{"compound": "splitting of SiHOC(CH3)(CHC(CH3)(O))* on Ru(10-11) into co-product adsorbates acetylacetonate (acac*) and SiH*", "system": "acac: acetylacetonate", "method": "rev-vdW-DF2", "remark": "not checked against measurements", "ΔEr (each adsorbed species calculated separately) [eV]": -0.98}
{"compound": "CuAl", "space_group": "C2/m", "system": "Al on Cu's site paired with one Cu vacancy, cell with β = 125°", "method": "PBEsol + transition-state theory with r2SCAN vibrations", "remark": "the same calculation in r2SCAN missed its lab check on diffusion in compounds; a lower path may exist", "log10 of the defect diffusion coefficient along the a axis in cm²/s at 300 °C": -14.5}
{"compound": "reaction between surface-bound Ta(NH2)I5 and one hydrogen adatom to give Ta(NH2)I4 and HI, both adsorbed, on the N-terminated (10-11) face of epsilon-phase TaN", "method": "RPBE//rev-vdW-DF2", "remark": "this method puts whole depositions too far uphill", "ΔEr (each adsorbed species calculated separately) [eV]": -0.57}
{"compound": "fluorinated monoclinic HfO2(-111), with 18.3 F per nm²", "system": "F atom (bonded to C; one of 6 alike) of intact adsorbed hexafluoroacetylacetone (enol), coverage 0.76 per nm²", "method": "HSE06 ΔSCF on r2SCAN+rVV10 geometries", "remark": "its lab check passed, but had no case like this; the surface is metastable, as it has a lower form; a bond of the surface opens", "F 1s XPS peak position on a binding-energy scale zeroed at the adsorbate-free surface's vacuum level and calibrated with one measured line [eV]": 694.44}
{"compound": "HfO2 (polar orthorhombic, No. 29) doped with La and Nb on 12.5% and 12.5% of the cation sites respectively", "system": "stress-free, one quasi-random Hf24La4Nb4O64 cell, uniform polarization reversal with the polar and spacer layers swapping roles", "method": "r2SCAN+rVV10", "mean anion–cation relative displacement [Å]": 0.543, "path-averaged dynamical charge of the anion [e]": -1.96}
{"compound": "monoclinic Ga1 In1 O4 Zn1", "space_group": "P2/m", "system": "lithium replacing zinc (LiZn), with its cations ordered, net spin 2 μB at charge +1 and 1 μB at charge 0", "method": "HSE06", "remark": "from an extrapolated curve; such values missed their lab check", "Franck–Condon relaxation energy in charge state +1 after a vertical transition from charge state 0 [eV]": 0.87, "Huang–Rhys factor for lattice relaxation after the charge-state change 0 → +1, evaluated in charge state +1": 26}
{"compound": "amorphous phase of In-Ga-Zn-O with 4:1:1 cation stoichiometry", "system": "In atom (with a share of the trapped electrons; neighbours O at 2.13, 2.20, 2.21 and 2.40 Å; nearest metal Ga at 2.66 Å; 1.93 Å from the defect) at an O vacancy (charge 0; the missing O was bonded to 1 In and 2 Ga; nearest metals Ga at 1.4 Å, In at 1.9 Å, Ga at 2.0 Å, In at 3.5 Å and In at 3.6 Å)", "method": "LAK ΔSCF on r2SCAN geometries", "remark": "not checked against measurements; a learned potential made the glass", "In 3d core-level shift (CLS) from the mean In binding energy in the pristine film [eV]": -0.42}
{"compound": "gas-phase Ti(CH3)Cl3···BH3 adduct formed prior to ligand exchange to TiHCl3 and BH2CH3", "system": "singlet", "method": "PBE0-D3(BJ)//ωB97X-D3(BJ)", "remark": "not checked against measurements", "298 K enthalpy referenced to the isolated reactants [kJ mol⁻¹]": -76.5}
{"compound": "methanol molecule adsorbed on the clean (110) surface of In0.5Ga0.5As", "system": "coverage 0.69 per nm², intact", "method": "RPBE-D3//r2SCAN+rVV10", "remark": "the same calculation in r2SCAN+rVV10 missed its lab check; the alloy is an ordered stand-in", "ΔE_ads (negative means binding) [eV]": -0.75}
{"compound": "Rh(111) (clean surface)", "system": "C atom (bonded to H and 2 C, and to 2 Rh of the surface) of intact adsorbed Ru(EtCp)2, coverage 1.01 per nm²", "method": "r2SCAN ΔSCF on r2SCAN+rVV10 geometries", "remark": "its lab check passed, but had no case like this; partly dissociated, with a bond stretched by over 18%", "BE(C 1s) relative to the Fermi edge with single-line experimental calibration [eV]": 284.41}
{"compound": "isolated Te⁰–Pt⁰ atom pair", "system": "lowest electronic state found, the interaction energy over the bare nuclei's repulsion", "method": "scalar-relativistic r2SCAN", "remark": "not checked against measurements", "screening function φ(0.4 Å)": 0.0596, "screening function φ(0.45 Å)": 0.0467, "screening function φ(0.5 Å)": 0.0374, "screening function φ(0.6 Å)": 0.0251, "screening function φ(0.7 Å)": 0.0169, "screening function φ(0.8 Å)": 0.0114}
{"compound": "RhPb", "space_group": "P6/mmm", "system": "r2SCAN structure", "method": "r2SCAN", "average carrier speed at the Fermi level [×10⁵ m/s]": 8.40}
{"compound": "glassy Zr2Al2O7", "system": "reaction Al-O + NH3 → Al-NH2 + H-O of one molecule with one Al-O bond, at one 1.83 Å bond picked for a low transition state, with the attacked Al bonded to 5 O, and the leaving O to 2 Al and 1 Zr at angles of 111° and 127° to the bond", "method": "transition-state theory on r2SCAN+rVV10", "remark": "not checked against measurements; a learned potential made the glass; other bonds change too; the attacked bond doesn't fully break; no tunnelling or back reaction", "log10(A/s⁻¹) at 25 °C (ZPE term included in A)": 15.3, "log10(A/s⁻¹) at 400 °C (ZPE term included in A)": 14.1, "log10(A/s⁻¹) at 900 °C (ZPE term included in A)": 13.7}
{"compound": "Si36N22C28H54 model of a-SiCN:H at 39 at% H", "system": "reaction Si-C + HBr → Si-Br + H-C of one molecule with one Si-C bond, at one 1.89 Å bond picked for a low transition state, with the attacked Si bonded to 1 H, 2 N and 1 C, and the leaving C to 1 H and 3 Si at angles of 99°, 112° and 124° to the bond", "method": "r2SCAN+rVV10", "remark": "the glass is a bond-switching model; the highest of 2 saddles", "ΔZPE‡ relative to the separated gas molecule and glass host [eV]": -0.05}
{"compound": "amorphous phase of In-Ga-Zn-O with 1:2:1 cation stoichiometry", "system": "Zn atom (bonded to 4 O; 2.54 Å from the defect) at interstitial H (charge -1; as a hydroxyl; nearest metals Zn at 2.5 Å, Zn at 2.5 Å, Zn at 2.5 Å, Ga at 3.2 Å and Ga at 3.2 Å)", "method": "LAK on r2SCAN geometries", "remark": "such values missed their lab check; a learned potential made the glass; metals trap two of the electrons, and in HSE06 such forms are almost never as stable as charge +1; includes a lasting rearrangement of the glass", "⁶⁷Zn quadrupolar coupling constant C_Q [MHz]": -33.6}
{"compound": "amorphous silicon oxyfluoride (SiOF) whose F atomic fraction is 7% (represented by Si36F8O68)", "system": "reaction Si-O + HF → Si-F + H-O of one molecule with one Si-O bond, at one 1.62 Å bond picked as typical, with the attacked Si bonded to 4 O, and the leaving O to 2 Si at an angle of 142° to the bond, at the transition state", "method": "r2SCAN+rVV10", "remark": "the glass is a bond-switching model", "net atomic charge on the attacked Si (Bader) [e]": 3.29, "leaving O Bader charge [e]": -1.56, "q_Bader(F of the molecule) [e]": -0.80, "Bader charge q(H) of the transferred atom [e]": 0.69}
{"compound": "the gas-phase dissociative electron attachment e⁻ + ZrCpCl3 → ZrCpCl2 + Cl⁻", "method": "PBE0-D3(BJ)//ωB97X-D3(BJ)", "remark": "not checked against measurements", "thermochemical reaction threshold ΔE(0 K) [eV]": 1.16}
{"compound": "Al(N(CH3)2)Br2 adsorbed on Al-terminated Al3Ta(110)", "method": "detailed balance with unit sticking on RPBE//rev-vdW-DF2", "remark": "the same calculation in rev-vdW-DF2 missed its lab check on binding energies", "log10(k_des/s⁻¹) at 200 °C": 2.8, "log10(k_des/s⁻¹) at 300 °C": 5.5, "log10(k_des/s⁻¹) at 400 °C": 7.4}
{"compound": "interstitial H atom close to the interface between SiO2 and Si(001) (model no. 3)", "system": "8.3 Å into the Si from interface 1, bonded to 2 Si at charge +1, bonded to 1 Si at charge -1", "method": "HSE06", "remark": "one site in one model; a metastable level; this method missed its lab check", "vertical CTL (0 → +1) referenced to the Si VBM [eV]": 0.79, "E_rel (q: 0 → +1, after the vertical transition) [eV]": 0.07, "mass-weighted distortion ΔQ (+1/0) [amu^½ Å]": 1.0}
{"compound": "antiparallel PtSe2 homobilayer switching from AbC AcB to AbC BaC stacking by interlayer sliding", "system": "at +4% biaxial strain, sites lettered from the bottom, anions in capitals", "method": "rev-vdW-DF2", "remark": "not checked against measurements; sensitive to the choice of valence shells", "energy per unit length of a shear soliton (FK model) [eV/nm]": 0.991, "FK-model line energy of a tensile stacking boundary [eV/nm]": 1.537, "domain wall (DW) width (tensile type, Frenkel-Kontorova estimate) [nm]": 4.24}
{"compound": "(100) face of Cu2O with 5.6 bridging OH groups per square nanometer, as a model of natively oxidized copper, against amorphous SiO2 with 4.1 OH groups per square nanometer", "system": "initial uptake of RuO4 with no inhibitor, precursor at 10 Pa", "method": "transition-state theory on optB88-vdW//r2SCAN+rVV10 (no better than guessing on published processes)", "remark": "r2SCAN+rVV10 missed its lab check on sticking probabilities; first steps on ideal surfaces, not a film's selectivity; one patch of a glass that a learned potential made; the limits are for a further step that takes 1 s or no time; the slab has a lower form; this approach missed its lab check on selectivity; uptake on oxidised Cu may be too high", "lower limit of log10 of the uptake rate on oxidised Cu over that on SiO2 at 150 °C": 10.1, "lower limit of log10 of the uptake rate on oxidised Cu over that on SiO2 at 250 °C": 3.5, "lower limit of log10 of the uptake rate on oxidised Cu over that on SiO2 at 350 °C": 0.8, "upper bound of the log10 uptake-rate ratio of oxidised Cu to SiO2 at 150 °C": 22.2, "upper bound of the log10 uptake-rate ratio of oxidised Cu to SiO2 at 250 °C": 21.1, "upper bound of the log10 uptake-rate ratio of oxidised Cu to SiO2 at 350 °C": 20.3}
{"compound": "orthorhombic Ge3 Lu3 Ni2", "space_group": "Cmcm", "system": "r2SCAN structure, axes a < b < c", "method": "LAK + Boltzmann transport with a constant mean free path", "remark": "the same calculation in r2SCAN missed its lab check; so anisotropic that a polycrystal's value can lie far from the mean", "apparent Hall density at T = 295 K based on the magnitude of the average RH [×10²² cm⁻³]": 1.19, "Hall mobility per nanometre of carrier mean free path (T = 295 K) [cm² V⁻¹ s⁻¹]": 1.78}
{"compound": "reaction SiH2Cl2* → SiH2Cl* + Cl* on Si-terminated C54-TiSi2(111) precovered with 10.3 Cl per nm²", "system": "1.36 nm² cell", "method": "optB88-vdW//rev-vdW-DF2", "remark": "the same calculation in rev-vdW-DF2 missed its lab check on clean surfaces' barriers; the layer has a lower arrangement that the search missed; the surface itself rearranges; counts from the reactant's rearranged layer; may include a further rebuilding of the surface; only an estimate, as no saddle converged; it binds differently on the clean surface; the clean surface's value is doubtful", "difference in gas-referenced transition-state energy between the covered and clean surfaces (covered − clean) [eV]": 3.23}
{"compound": "Ca-doped polar orthorhombic Hf0.5Zr0.5O2 (Pca2₁) with Ca on 3.12% of cation sites and charge-compensating vacancies on 1.56% of O sites", "system": "(111) film at -3% biaxial strain, one quasi-random Zr16Hf15CaO63 cell, uniform polarization reversal through the tetragonal structure", "method": "r2SCAN+rVV10", "volume per cation site at the transition state [Å³]": 33.04, "theoretical band gap Eg (at the transition state) [eV]": 4.17}
{"compound": "fluorinated anatase TiO2(101), with 10.3 F per nm²", "system": "reaction Ti* + F* + HCl(g) → TiCl* + HF(g) at a top Ti atom (originally bonded to 4 O and 2 F), 1.16 nm² cell", "method": "rev-vdW-DF2//r2SCAN+rVV10", "remark": "not checked against measurements", "ΔE_rxn for the ligand-uptake step [eV]": 0.18}
{"compound": "gas-phase dissociative electron attachment e⁻ + TiCl3(SMe) → TiCl3⁻ + SMe", "method": "CCSD(T)//ωB97X-D3(BJ)", "remark": "not checked against measurements; some of this molecule's thresholds have a large triples correction", "thermochemical reaction threshold ΔE(0 K) [eV]": 0.92}
{"compound": "monoclinic ZrO2", "space_group": "P2_1/c", "system": "chlorine–vacancy defect pair (ClO–VO), charge -2, spin 1/2, on the O site with 4 Zr at a mean 2.21 Å and the O site with 3 Zr at a mean 2.09 Å, about C1 symmetry, nucleus: Zr with 5 O at 2.13 to 2.45 Å and 1 Cl at 2.41 Å, 3.19 Å from the atom with the most spin", "method": "PBEsol on HSE06 geometries", "remark": "hardly checked against measurements for such a metal; the orbital term is left out, and may be large; the isotropic part lacks core polarization", "Zr-91 spin-dipolar hyperfine constant A_dip (A∥ = A_iso + 2A_dip) [MHz]": 5.63}
{"compound": "180° wall between polar domains on the (21-30) plane of wurtzite MgS", "system": "an IDB* with a kink every 2½ cells, whose step moves those kinks", "method": "LDA on r2SCAN+rVV10 geometries", "remark": "not checked against measurements", "EDW [mJ/m²]": 102, "barrier to domain-wall propagation by one step, whole wall moving together [mJ/m²]": 65.2}
{"compound": "reaction HCl + As(OH)2(OAs(OH)2) → AsCl(OH)2 + As(OH)3 in aqueous solution", "system": "undissociated molecules at 1 mol/L in pure water, no explicit solvent", "method": "LC-ωPBE-D3(BJ)/SMD//B3LYP-D4", "remark": "checked against only a few measurements", "ΔG_rxn at 25 °C [kJ mol⁻¹]": -29.6}
{"compound": "amorphous In-Ga-Zn oxide (In:Ga:Zn = 1:1:4)", "system": "Zn atom (bonded to 4 O and 1 H; to 4 O without the defect; 1.87 Å from the defect) at interstitial H (charge -1; as H on metal; nearest metals Zn at 1.6 Å, Zn at 1.9 Å, Zn at 2.6 Å, Zn at 2.8 Å and Zn at 2.9 Å)", "method": "HSE06 on r2SCAN geometries", "remark": "such values missed their lab check; a learned potential made the glass; usually not the lowest form at this charge; includes a lasting rearrangement of the glass", "⁶⁷Zn quadrupolar coupling constant C_Q [MHz]": 18.8}
{"compound": "amorphous In-Ga-O with In:Ga = 3:1", "system": "O atom (bonded to 4 In; 2.90 Å from the defect) at an O vacancy holding one H (charge +1; as H on metal; the missing O was bonded to 3 In; nearest metals In at 2.0 Å, In at 2.1 Å, In at 2.2 Å, In at 3.7 Å and In at 3.7 Å)", "method": "r2SCAN", "remark": "such values missed their lab check; a learned potential made the glass", "C_Q (e²qQ/h) of ¹⁷O [MHz]": 3.51, "asymmetry parameter η of the electric field gradient tensor": 0.24}
{"compound": "La3Nb2N6", "space_group": "I4/mmm", "system": "r2SCAN structure", "method": "HSE06", "ρ₀λ product along a (constant mean free path approximation) [×10⁻¹⁶ Ω m²]": 25.6, "c-axis ρ₀λ figure of merit in the constant-mean-free-path approximation [×10⁻¹⁶ Ω m²]": 2200, "resistivity-mean free path product ρλ in the constant-λ approximation (from the orientationally averaged conductivity) [×10⁻¹⁶ Ω m²]": 38.2}